Computed values

| formula | symmetry | case | theory | remark | result |
|---|---|---|---|---|---|
| monoclinic HfO₂ | P2₁/c, monoclinic | complex formed by an oxygen vacancy and a tungsten dopant on a hafnium site, charge -2, spin 1, on the O site with 3 Hf at a mean 2.08 Å, about C1 symmetry, nucleus: Hf with 6 O at 2.06 to 2.38 Å and 1 W at 2.75 Å, 2.75 Å from the atom with the most spin | r²SCAN on HSE06 geometries | the ground state is unsure | spin density integrated over the atom's Voronoi cell 0.029 electrons |
| 4H-SiC | - | complex formed by a germanium dopant on a silicon site and a boron dopant on a carbon site, 4H polytype, charge +1, spin 1, on the hexagonal site of Si and the quasi-cubic site of C, about C1 symmetry, nucleus: Ge with 3 C at 1.94 to 1.96 Å and 1 B at 2.04 Å, part of the defect, 2.04 Å from the atom with the most spin | DFT-HSE06 | the ground state is unsure | spin density integrated over the atom's Voronoi cell 0.085 electrons; site-projected net spin of s character (PAW sphere) -0.001 electrons; integrated p spin density inside the atomic PAW sphere 0.075 electrons; d-orbital spin population in the atom's PAW sphere 0.016 electrons |